Ir (iridium) in Fm-3m, No. 225, substitutional argon atom (ArIr) by r²SCAN + defect scattering theory => residual resistivity per atomic percent in the dilute limit 5.27 μΩ cm per at.%
Ni2Al3 in P-3m1, No. 164, ruthenium at the aluminum position (RuAl), Al site, Wyckoff position 2d by LAK + defect scattering theory (remark: not checked against measurements) => orientationally averaged specific residual resistivity (dilute limit) 63.0 μΩ cm per at.%
CoSi2 in Fm-3m, interstitial Cl by r²SCAN + defect scattering theory (remark: not checked against measurements; a host atom left its site as it relaxed; may depend on the cell's size) => residual resistivity per atomic percent in the dilute limit 19.7 μΩ cm per at.%
CuAl2 (copper dialuminide) in I4/mcm, No. 140, molybdenum at the copper position (MoCu) by r²SCAN + defect scattering theory (remark: not checked against measurements) => orientationally averaged specific residual resistivity (dilute limit) 18.3 μΩ cm per at.%, dilute-limit defect resistivity per at.% for current along a 18.7 μΩ cm per at.%, Δρ_0,c per at.% in the dilute limit 17.6 μΩ cm per at.%
Rh2Si in Pnma, No. 62, rhodium vacancy (VRh), Rh 4c site with nearest-neighbor Si at 2.47 Å by LAK + defect scattering theory (remark: not checked against measurements) => orientationally averaged specific residual resistivity (dilute limit) 35.0 μΩ cm per at.%
NiSi2 in Fm-3m, Pt on Ni's site by r²SCAN + defect scattering theory (remark: not checked against measurements; the real crystal may never be dilute in its defects) => residual resistivity per atomic percent in the dilute limit 4.67 μΩ cm per at.%
Al3Ti (titanium trialuminide) in I4/mmm, No. 139, chlorine interstitial defect (Cl_i), D0₂₂ phase by LAK + defect scattering theory (remark: not checked against measurements; a host atom left its site as it relaxed) => orientationally averaged specific residual resistivity (dilute limit) 17.1 μΩ cm per at.%
Mo (molybdenum) in Im-3m, No. 229, substitutional niobium atom (NbMo) by RPBE + defect scattering theory => residual resistivity per atomic percent in the dilute limit 0.252 μΩ cm per at.%
IrAl in Pm-3m, No. 221, iridium vacancy (VIr) by RPBE + defect scattering theory (remark: not checked against measurements; may not be converged with the cell's size; spin-orbit coupling would change it) => residual resistivity per atomic percent in the dilute limit 5.68 μΩ cm per at.%
CoSi (cobalt monosilicide) in P213, No. 198, magnesium at the cobalt position (MgCo) by PBEsol + defect scattering theory (remark: not checked against measurements; only the initial slope, as a whole at.% may add far less; may not be converged with the cell's size) => residual resistivity per atomic percent in the dilute limit 691 μΩ cm per at.%
VSi2 in P6222, interstitial Cl by PBEsol + defect scattering theory (remark: not checked against measurements; only the initial slope, as a whole at.% may add far less) => orientationally averaged specific residual resistivity (dilute limit) 86.6 μΩ cm per at.%
Au (gold) in Fm-3m, No. 225, substitutional silicon atom (SiAu) by PBEsol + defect scattering theory => residual resistivity per atomic percent in the dilute limit 5.21 μΩ cm per at.%
Al3Zr (zirconium trialuminide) in I4/mmm, No. 139, ruthenium at the aluminum position (RuAl), Al site (4e) in the ZrAl3-type structure by r²SCAN + defect scattering theory (remark: not checked against measurements) => orientationally averaged specific residual resistivity (dilute limit) 69.8 μΩ cm per at.%, dilute-limit defect resistivity per at.% for current along a 45.5 μΩ cm per at.%, Δρ_0,c per at.% in the dilute limit 118 μΩ cm per at.%
YSi (yttrium monosilicide) in Cmcm, No. 63, carbon interstitial defect (C_i) by RPBE + defect scattering theory (remark: not checked against measurements) => orientationally averaged specific residual resistivity (dilute limit) 46.8 μΩ cm per at.%
NiSi in Pnma, off-center H on Si's site by r²SCAN + defect scattering theory (remark: not checked against measurements) => orientationally averaged specific residual resistivity (dilute limit) 10.4 μΩ cm per at.%, dilute-limit defect resistivity per at.% for current along a 7.46 μΩ cm per at.%, dρ_0,b/dc (c → 0) 11.4 μΩ cm per at.%, Δρ_0,c per at.% in the dilute limit 12.4 μΩ cm per at.%
Ru2Al3 in I4/mmm, No. 139, magnesium at the aluminum position (MgAl), Al 2a site by PBEsol + defect scattering theory (remark: not checked against measurements) => orientationally averaged specific residual resistivity (dilute limit) 1.92 μΩ cm per at.%